Li4RhH4 (I4/m) by isotropic Eliashberg theory in r2SCAN → superconducting temperature by isotropic Eliashberg theory in r2SCAN 0.0 K
CaPdH2 (P4/mmm) by isotropic Eliashberg theory in r2SCAN → superconducting temperature by isotropic Eliashberg theory in r2SCAN 0.6 K